BEEF-vdW gives CaCoS2O8 [C2/m, no. 12] a calculated VBM–CBM gap of 0.85 eV.
r²SCAN+rVV10 predicts that PtCoNi14 [Amm2] has an electronic DOS in a window of about ±0.4 eV centered on the Fermi energy of 1.118 states/eV per atom, a spin polarization near the Fermi level of -74.64 % and a highest spin moment of any atom of 2.041 Bohr magnetons.